| compound | space group | system | method | volume [Å³ per atom] |
|---|---|---|---|---|
| neodymium monoxide | Fm-3m, #225 | - | DFT (r2SCAN) | 15.9 |
| Hg4Zr8N7 | P-3m1, #164 | - | DFT (r2SCAN) | 14.8 |
| Ta3RhGe2C | P3m1, #156 | - | DFT (r2SCAN) | 15.0 |
| Ca3C16Cl2 | R-3m | - | r2SCAN+rVV10 | 12.7 |
| Ti28Au12Si2C21 | P-3, #147 | - | DFT (r2SCAN) | 12.6 |
| HgPaF7 | P21/m | - | r2SCAN+rVV10 | 13.5 |
| Y3ScGa4O12 | Ia-3 | - | DFT (r2SCAN) | 11.9 |
| Dy3Al5O12 | Ia-3d | - | DFT (r2SCAN) | 10.8 |
| BeSi2CN2 | I-4m2, #119 | - | hybrid DFT (HSE06) | 8.9 |
| Mo2AlC MAX phase | P6_3/mmc, #194 | - | DFT (r2SCAN) | 13.2 |
| BiCu2SbS4 | P3m1, #156 | - | r2SCAN+D4 | 20.8 |
| KCuZnTiSe3S | Ama2, #40 | - | DFT (r2SCAN) | 25.8 |
| BaMg2As2 | I4/mmm, #139 | - | DFT (r2SCAN) | 25.8 |
| Nb3VO6(SO4)4 | P2, #3 | - | r2SCAN+rVV10 | 12.6 |
| Pb3SnTe4 | P4/mmm, #123 | - | r2SCAN+rVV10 | 33.6 |
| Au2Al3Bi | R-3m, #166 | - | DFT (r2SCAN) | 21.2 |
| MgCu2-type SrAl2 | - | - | DFT (r2SCAN) | 23.5 |
| PdAuBe2 | Fm-3m, #225 | - | DFT (r2SCAN) | 11.9 |
| Sr2TaO4 | I4/mmm, #139 | - | DFT (r2SCAN) | 14.6 |
| TaNiPd4Au4 | Amm2 | - | DFT (r2SCAN) | 15.7 |
| SrNb2O4 | Pbcm, #57 | spin-restricted | DFT (r2SCAN) | 13.4 |
| WIr2 | P2_1/m, #11 | - | DFT (r2SCAN) | 14.6 |
| NaCdBr3 | R-3, #148 | - | hybrid DFT (HSE06) | 29.8 |
| Re3TcGa2Al2Si4 | P4mm, #99 | - | DFT (r2SCAN) | 13.5 |